DFT results

[DFT (r2SCAN)] Pd [Fm-3m], Br migration by the interstitial mechanism, at the highest saddle for diffusion in three dimensions, Br next to 6 Pd, host Pd displaced off the lattice sites (remark: run without spin, though r2SCAN would give the crystal moments): closest Br-Pd contact = 2.22 Å, off-center displacement of Br from the vacancy at the nearest ideal Pd site = 1.38 Å, bromine hopping distance = 2.77 Å